PET-MAD-S 1.6 (machine-learned potential) predicts that CaLaIrIn (space group Amm2) has a Voigt–Reuss–Hill shear modulus of 24.60 GPa, a VRH-averaged elastic modulus E of 63.99 GPa, an isotropic Poisson ratio (VRH) of 0.300, a longitudinal sound velocity vl (polycrystalline) of 3.393 km/s, a polycrystalline transverse sound velocity of 1.812 km/s and a θD from elastic constants of 201.1 K.
EAM (force field) gives Pt₅Cu (space group P6̄2m) a Voigt–Reuss–Hill shear modulus of 62.49 GPa, a VRH-averaged elastic modulus E of 173.0 GPa, a C11 of 384.7 GPa, a C12 of 237.0 GPa, a C13 of 182.7 GPa and a C33 of 302.5 GPa.